Q: What does r2SCAN+rVV10 give for an F atom (bonded to Hf of the surface) of reacted SF4 (split into F3S (with no bond to the surface) and F (on Hf)) on monoclinic HfO2 (-111) surface after fluorination (18.3 × 10¹⁴ F atoms/cm²) (surface concentration Γ = 0.76 nm⁻²) (remark: the surface is metastable, as it has a lower form; other products may be lower)?
A: The F–Hf(surf) bond length is 2.04 Å and the perpendicular height above the outermost heavy atom of the adsorbate-free substrate is -0.1 Å.

Q: What does optB86b-vdW on r2SCAN geometries give for Ir migration by the vacancy mechanism in AuAl2 (Fm-3m) (on Al's site, paired with a vacancy of Al) (remark: the same calculation in r2SCAN missed its lab check)?
A: The diffusion activation energy at constant vacancy concentration is 0.50 eV.